With HSE06 hybrid DFT, we obtain for the barium strontium titanium oxide BaSr2Ti2O7 in I4/mmm a calculated band gap of 3.35 eV.
Experiment gives Tl3AsSe3 (R3m) a density of 7.83 g/cm³. Calculations on thallium arsenic selenide in R3m with r2SCAN+rVV10 yield a density of 7.63 g/cm³, an energy above competing phases of -24 meV/atom and a cohesive energy of 2.97 eV/atom.
Calculations on the tantalum osmium antimonide TaOsSb in F-43m with HSE06 hybrid DFT yield a calculated band gap of 1.23 eV.
With r2SCAN, on the structure from r2SCANh, of the electrons alone, at long wavelengths, we obtain for Sr3Nb2O8 in R-3m a refractive index in r2SCAN of 1.851 and a birefringence in r2SCAN of 0.031.
Calculations on Dy12Ge5S28 in P1 with HSE06 hybrid DFT yield an electronic permittivity of 6.59.
Calculations on Mn4RuGa5 in P4/m with r2SCAN meta-GGA yield a volume of 14.2 Å³/atom.
Calculations on Sc3GaTi2O10 in P21 with r2SCAN+U yield an energy of formation of -3.38 eV/atom.
Calculations on a (100) slab of thorium iridium silicide ThIr2Si2 in P4/nmm with r2SCAN meta-GGA yield a surface energy of 1.81 J/m2.
Calculations on LaZnAl intermetallic in C2/m with phonons alone in r2SCAN, at 300 K yield a mean free path of electrons at 300 K in r2SCAN, with any correction for spin-orbit coupling of 7.8 nm and a phonon-limited resistivity at 300 K of 59.34 μΩ cm.
Calculations on BaSr2MgSi2O8 in P-3m1 with HSE06 hybrid DFT yield a calculated least direct gap of 6.90 eV.
With HSE06, of the electrons alone, at long wavelengths, we obtain for the magnesium molybdenum oxide MgMo2O6 in P2_1/c a birefringence of 0.255 and a refractive index of 2.429.
Calculations on 2H-tungsten disulfide in P6_3/mmc with a photodiode's simulation (drift-diffusion, with HSE06's gap and carriers and r2SCAN+rVV10's spectrum) (remark: for evenly absorbed light, since the calculation absorbs none) yield a photodiode bandwidth of 88.11 GHz and a saturation current density of 45061.9 A/cm².
Calculations on NiCuAl intermetallic in Cmcm with r2SCAN meta-GGA yield a net moment of 0.00 μB/atom.
Calculations on HfPtAu in P4/nmm with r2SCAN meta-GGA yield a volume of 17.8 Å³/atom.
With r2SCAN meta-GGA, we obtain for a (001) slab of Ba2Pd(AsO4)2 in C2/m a surface energy of 0.32 J/m2.
With r2SCAN meta-GGA, we obtain for a (113) slab of tungsten molybdenum boride WMoB in Fmmm a work function of 4.74 eV.
With r2SCAN+U with independent particles and r2SCAN+U's gap, at long wavelengths, we obtain for AgCu6VMo5O24 in P1 a long-wave birefringence by independent particles of 0.118 and a long-wave refractive index by independent particles of 2.24.
With DFT (PBEsol), we obtain for a (10-10) slab of kotulskite (palladium monotelluride) in P6_3/mmc a work function of 4.81 eV.
Calculations on CdSiBi2 in I-42d with r2SCAN+rVV10 yield an energy of formation of 0.23 eV/atom.
With HSEsol, we obtain for the barium gallium arsenide Ba3Ga2As4 in Pnma an energy of formation of -1.02 eV/atom.
Calculations on the holmium scandium sulfide Ho3Sc2S7 in Cm with r2SCAN, with independent particles yield a film's extinction coefficient k at 365 nm of 0.56 and a film's refractive index n at 365 nm of 3.40.
Calculations on α-calcium pentafluoroaluminate with r2SCAN meta-GGA yield a lattice thermal conductivity in its best direction at 300 K by the Boltzmann equation in r2SCAN of 5.71 W/(m K).
Calculations on the potassium indium telluride K2In2Te3 in C2/m with a fit to the RPA's screening (on r2SCAN's bands) yield an inverse range of the screening of 1.09 Å⁻¹.
With r2SCAN meta-GGA, we obtain for the (001) surface of PbDy2Te4 in P2/m (remark: may be polar) a surface energy of 0.57 J/m2.